DFT results

r2SCAN+rVV10 predicts that orthorhombic Sc2Se2S (Immm) has a density of 4.08 g/cm³, an energy above competing phases of 34 meV/atom and a cohesive energy of 5.40 eV/atom.